Computed values

According to r2SCAN+rVV10 on r2SCAN geometries, the recoil ejection of MoH from the surface of (110)-oriented molybdenum with 10.7 × 10¹⁴ hydrogen atoms/cm² added to its bare surface (kick along the outward normal to the group MoH as a whole with ligands that it shared with its neighbours, which has 10 Mo-Mo, 2 Mo-H and 2 H-Mo bonds to the surface and whose Mo lies 1.06 Å below the highest atom, 0.84 nm² cell at 0 K) (remark: the same calculation in r2SCAN missed its lab check on differences between elements' cohesive energies) has an energy to remove a neutral MoH fragment to infinity without any relaxation of 9.05 eV.

According to rev-vdW-DF2//r2SCAN+rVV10, the reaction SiH2* → SiH* + H* (further dissociation; following SiH4 → SiH3* + H* and then SiH3* → SiH2* + H*; the grafted Si is bonded to three Co of the surface) on pristine Co(0001) surface (0.84 nm² cell) (remark: not checked against measurements) has an activation energy of 0.00 eV and a backward reaction barrier of 0.20 eV.

According to RPBE//rev-vdW-DF2, the reaction CH3* → CH2* + H* on Si-terminated TaSi2(10-12) precovered with 7.9 CH3 per nm² (1.53 nm² cell) (remark: the layer has a lower arrangement that the search missed; the surface itself rearranges; the layer rearranges into a higher form than its reference, and a lower one may exist) has a change in transition-state energy from the clean surface, with both energies relative to the gas of 0.92 eV.

At the PBEsol level, the band of the O-H stretch of hydrogen-bonded OH bonded to two Hf (the lower in wavenumber of 2 such; one mode per cell) at the reacting site after the step N-H* + HfCl4 → N-HfCl3* + HCl on aminated monoclinic HfO2(001), with 3.8 bridging NH2 and 3.8 bridging OH per nm² (1.1 nm² cell) (remark: not checked against measurements; the product may have lower forms; rough, from few k-points) shows an I$_{IR}$ per cell (in-plane, x + y) of 4400 km/mol.

At the r2SCAN+rVV10 level, a shorted capacitor of polar (Pca21) Hf0.5Zr0.5O2 (001) between N-ended TiN(111) electrodes (8 cation planes thick, ordered alloy, rock-salt TiN strained to fit the film, abrupt single-domain model, polarization counted from cubic fluorite, with 1 O added for each outermost cation at its top interface, polarized toward the top interface) (remark: the same calculation in HSE06 missed its lab check; an electrode reconstructed) shows a conduction-band offset from the electrode Fermi level (P away from the interface) of 2.12 eV, an n-type Schottky barrier with polarisation pointing towards the interface of 2.26 eV, a hole Schottky barrier height with polarization pointing away from the interface of 2.48 eV and a Schottky barrier for holes Φ$_{Bp}$ (P toward the contact) of 2.35 eV.

According to PBEsol, the band of the rock of CH3 bonded to Si (mixed with the antisymmetric Si-C stretch of CH3 bonded to Si; the 2nd highest in wavenumber of 3 such; 2 modes per cell) at the reacting site after the step Si-H* + SiMe3(NMe2) → Si-SiMe3* + HNMe2 on (2×1)-reconstructed Si$_{0.5}$Ge$_{0.5}$(100) surface with each dimer atom capped by a single H (1.2 nm² cell) (remark: not checked against measurements; one random arrangement of the alloy; the product may have lower forms) has a per-cell infrared absorption intensity for light polarized normal to the surface of 0.6 km/mol.

At the harmonic transition-state theory on optB88-vdW//rev-vdW-DF2 level, the reaction Rh(EtCp)(chd)* → Rh(cyclo[C(CHCH3)CHCHCHCH])(chd)* + H* on Rh(111) (chd: 1,3-cyclohexadiene) (remark: the same calculation in rev-vdW-DF2 missed its lab check on barriers; an adsorbate's ring lies on the surface, and has nearly left its metal) shows a log10 of the backward rate constant in site⁻¹ s⁻¹ at 300 °C and unit coverages of -7.6.

At the LAK on r2SCAN geometries level, a Zn atom (bonded to 4 O; 3.93 Å from the defect) at an O vacancy with one H 2.4 Å away (charge -1; as H on metal; the missing O was bonded to 2 Ga and 1 Zn; the metals nearest to the vacant site are Ga at 1.5 Å, Zn at 1.7 Å, Ga at 2.1 Å, Ga at 2.6 Å and Ga at 2.9 Å) in amorphous GaZnO_x (Ga/Zn = 5/1) (remark: such values missed their lab check; a learned potential made the glass; metals trap two of the electrons) shows a nuclear quadrupole coupling constant C_Q of ⁶⁷Zn of -24.9 MHz.

According to RPBE, tetragonal WNi$_{4}$ (I4/m, No. 87) (remark: not checked against measurements) has a spin-summed Fermi surface area of 24.6 Å⁻², an average carrier speed at the Fermi level of 2.45 ×10⁵ m/s and a N(E$_{F}$) of 1.01 states/(eV atom).

At the DD-PBE0 on HSE06 geometries level, Li on Mg's site next to Ti on Mg's site in MgO (Fm-3m) (charge 0, spin 1/2, about Cs symmetry, nucleus: O with 1 Ti at 2.05 Å, 4 Mg at 2.06 to 2.11 Å and 1 Li at 2.21 Å, 2.05 Å from the atom with the most spin) shows a ¹⁷O hyperfine coupling (A$_{xx}$ + A$_{yy}$ + A$_{zz}$)/3 of 0.87 MHz, a ¹⁷O dipolar hyperfine coupling T (A∥ = a$_{iso}$ + 2T) of -4.51 MHz, an electric quadrupole interaction constant eQV_zz/h of O-17 of -0.92 MHz and a Voronoi spin population of the atom of 0.028 electrons.

At the rev-vdW-DF2 level, the band of the antisymmetric Ti-Cl stretch of Cl bonded to Ru and Ti (one mode per cell) at the reacting site after the step TiCl3* → TiCl2* + Cl* (earlier: TiCl4 dissociates at its bond to Cl) on adsorbate-free Ru(0001) (1.0 nm² cell) (remark: such values missed their lab check in r2SCAN+rVV10; the product may have lower forms) shows a harmonic frequency ω of 373 cm-1.

According to r2SCAN+rVV10, one V atom on free-standing monolayer 1H-WS2 with O in place of one S of the upper face (where it lands from above) (remark: this method missed its lab check) has a z (mid-plane of the sheet = 0) of 2.26 Å.

At the HSE06 on r2SCAN geometries level, an O atom (bonded to 2 Ga and 1 Zn; 3.80 Å from the defect) at an O vacancy holding two H (charge +2; as one H on metal and a hydroxyl; the missing O was bonded to 2 Ga and 1 Zn; nearest metals Ga at 1.9 Å, Ga at 1.9 Å, Ga at 3.5 Å, Zn at 3.8 Å and Ga at 3.8 Å) in amorphous Ga-Zn oxide (Ga:Zn = 1:1) (remark: such values missed their lab check; a learned potential made the glass; includes a lasting rearrangement of the glass) shows an electric quadrupole coupling constant C_Q of the O-17 nucleus of 5.38 MHz.

At the r²SCAN level, N$_{\mathrm{Ge}}$-Al$_{\mathrm{Ge}}$ in Ge (at the measured lattice, charge 0, C3v symmetry, atom: the defect's N, with 1 Al and 3 Ge as neighbours) shows a highest single-atom vibrational wavenumber with all other atoms frozen of 463 cm-1, a middle principal Einstein frequency of the atom with the rest of the lattice held fixed of 369 cm-1 and an Einstein wavenumber along the softest principal axis (all other atoms fixed) of 368 cm-1.

At the PBEsol ΔSCF on r2SCAN+rVV10 geometries level, an O atom (bonded to H and O, and to Ti of the surface; donating an H bond to O) of intact adsorbed H2O2 on bare (101) surface of anatase TiO$_{2}$ (coverage 0.86 per nm²) (remark: less sure, as electrons probably drifted into a level that the hole pulls down) shows an O 1s binding energy (referenced to the vacuum level of the adsorbate-free surface, calibrated to one measured line) of 539.84 eV and an oxygen 1s core-electron binding energy shift (ΔCEBE) from the same level in the substrate of 4.17 eV.

At the rev-vdW-DF2 level, the dissociation of SiH$_{2}$Cl$_{2}$* into SiHCl$_{2}$* and H* on the Si-terminated Mo$_{3}$Si(110) surface precovered with 8.9 Si atoms/nm² (1.35 nm² cell) shows a stretched Si-H bond length in the TS geometry (bond breaking) of 1.59 Å, a ν$_{imag}$ of the transition state (magnitude, slab frozen) of 46 cm-1, a Bader charge on the adsorbate in the transition state (net) of -0.11 e and a ΔE$_{ZPE}$‡ for the forward reaction of -0.02 eV.

According to r2SCAN+rVV10, zinc blende ZnO doped with 33.3% Mn on the cation sites (stress-free, one quasi-random Zn32Mn16O48 cell) (remark: not checked against measurements; an electronic state is unsure; a structure has almost no gap, so the k-mesh may be too coarse) has an energy relative to the wurtzite phase of 16.0 meV per formula unit.

At the ωB97M-V//ωB97X-D3(BJ) level, the gas-phase reaction between CoH(PF$_{3}$)$_{4}$ and atomic Cl yielding Co(PF$_{3}$)$_{4}$ and HCl by abstraction (remark: this method missed its lab check on transition metals' reaction enthalpies) shows a Δ$_{r}$H(298 K) of -150.4 kJ mol⁻¹, a molar Gibbs energy change on reaction at 100 °C and a pressure of 1 bar of -166.7 kJ mol⁻¹, a molar Gibbs energy change on reaction at 200 °C and a pressure of 1 bar of -170.8 kJ mol⁻¹, a molar Gibbs energy change on reaction at 300 °C and a pressure of 1 bar of -174.7 kJ mol⁻¹ and a molar Gibbs energy change on reaction at 400 °C and a pressure of 1 bar of -178.5 kJ mol⁻¹.

According to optB88-vdW//rev-vdW-DF2, cyclo[C(O)CCHCHCCCH$_{2}$CH$_{2}$]* → CHCHCC(O)CH$_{2}$CH$_{2}$CC* on Ir(100) (remark: not checked against measurements) has a reaction energy with each species adsorbed separately of -0.69 eV.

At the HSE06 level, S$_{\mathrm{Si}}$-Pt$_{\mathrm{Si}}$ in Si (charge 0, spin 1, about C3v symmetry, nucleus: Pt with 3 Si at 2.32 to 2.33 Å and 1 S at 2.42 Å, part of the defect and with the most spin) (remark: transition-metal guests' couplings missed their lab check; the ground state is unsure; sensitive to the k-mesh; much of the isotropic part may be the PAW potential's error; rough, as it's sensitive to the k-mesh; the orbital term is left out, and may be large) shows a platinum-195 hyperfine interaction principal value of least magnitude of -167 MHz, an intermediate-magnitude principal value of the ¹⁹⁵Pt hyperfine tensor of -167 MHz, a largest-magnitude principal value of the ¹⁹⁵Pt hyperfine tensor of -596 MHz and a core-polarization term of ¹⁹⁵Pt A$_{iso}$ of -128 MHz.

At the harmonic transition-state theory on rev-vdW-DF2 level, the reaction Sc(cyclo[C(CH2)CHCHCHCH])(MeCp)2* → Sc(MeCp)2* + cyclo[C(CH2)CHCHCHCH]* on Al/Sc-terminated Al3Sc(111) (remark: this method missed its lab check on barriers; the surface itself rearranges) shows a log10 of the backward rate constant in site⁻¹ s⁻¹ at 300 °C and unit coverages of 6.4.

According to DD-PBE0 on HSE06 geometries, V$_{\mathrm{N}}$-Be$_{\mathrm{Al}}$ in AlN (charge -1, spin 1/2, about Cs symmetry, nucleus: N with 4 Al at 1.86 to 1.94 Å, 4.78 Å from the atom with the most spin, mean of 2 alike) (remark: the sign means little, as η is near 1) has a quadrupolar coupling constant C$_{Q}$ for nitrogen-14 of 0.20 MHz.

At the harmonic transition-state theory on RPBE//rev-vdW-DF2 level, the elementary step Mo(CO)6* → Mo(CO)5* + CO* on the Si-terminated tetragonal MoSi2(112) slab bearing 4.8 CH3 species per nm² (1.65 nm² surface supercell) (remark: the surface itself rearranges; the layer rearranges into a higher form than its reference, and a lower one may exist; may be too fast, as any rise to the separated fragments isn't counted; the reactant is unbound in this method, so this means little) shows a log10(k$_{1}$/s⁻¹), forward step, T = 200 °C of -39.8, a log10(k$_{1}$/s⁻¹), forward step, T = 300 °C of -31.0 and a log10(k$_{1}$/s⁻¹), forward step, T = 400 °C of -24.8.

At the HSE06 level, a Zr atom (bonded to 7 O at 2.00 to 2.57 Å; 4.2 Å from the defect's centre; 2.9 Å into the amorphous ZrO2 from the interface) at interstitial H (charge -1; 3.1 Å into the amorphous ZrO2 from the interface) in a stack of amorphous ZrO$_{2}$ on an amorphous SiO$_{2}$ substrate (remark: one small model of the interface) shows a Zr IAO charge (ground state) of 1.54 e.